First-principles data

Formula & Symmetry & Theory & Result \\
\hline
ThRh$_2$B$_2$C & I4/mmm & r2SCAN meta-GGA & enthalpy of formation -0.74 eV per atom \\
BaCaSi & Pnma & r2SCAN meta-GGA & enthalpy of formation -0.54 eV per atom \\
LuPtAuIn & F-43m & GGA-PBE & mean atomic volume 20.0 Å3/atom \\
Cu$_2$B$_2$S$_3$ & C2/m & GGA-PBE & calculated min. direct gap 2.19 eV \\
Sr$_2$LuTaO$_6$ & I4/m & HSE06 hybrid DFT & calculated band gap 5.46 eV \\
NaUOsO$_6$ & Cm & r2SCAN meta-GGA & enthalpy of formation -2.21 eV per atom \\
Cr2Fe3NiPt2 & Pm & r2SCAN meta-GGA & density 11.51 g cm⁻³; E$_{hull}$ (compound itself excluded from the hull) 98 meV atom⁻¹; cohesion energy 4.80 eV per atom; N(E$_F$) 0.80 per eV per atom \\
LiMo$_2$O$_4$ & P-1 & r2SCAN+rVV10 & G-modulus 58.5 GPa; Young's modulus 149 GPa \\
Os2TiGe & Fm-3m & r2SCAN meta-GGA & bulk modulus B$_0$ 279 GPa \\
GdRhAl & Pnma & GGA-PBE & largest atom-resolved magnetic moment 6.96 μB; saturation magnetization 0.00 T; magnitude of the spin polarisation of the Fermi-level density of states 0.0 %; ferromagnetic stabilization energy relative to the lowest competing magnetic order -4 meV per magnetic atom \\
Li$_2$CrO$_3$ & C2/c & r2SCAN+U & density 3.87 g cm⁻³; E$_{hull}$ (compound itself excluded from the hull) 49 meV atom⁻¹ \\
LaPaS4 & R-3m & r2SCAN meta-GGA & G-modulus 30 GPa; Young's modulus 81 GPa \\
Eu$_2$SbI & R-3m & r2SCAN+U, with Eu²⁺ and U = 5 eV & r2SCAN+U band gap including 4f electrons 0.55 eV \\
Na2TiWO4 & Pmma & r2SCAN meta-GGA & G-modulus 117.8 GPa; Young's modulus 287 GPa \\
Mg$_2$NbN$_3$ & Cmc2$_1$ & HSE06 hybrid DFT & calculated min. direct gap 4.32 eV; density 3.90 g cm⁻³ \\
RhSCl & P2$_1$/m & r2SCAN+rVV10 & mean atomic volume 19.3 Å3/atom \\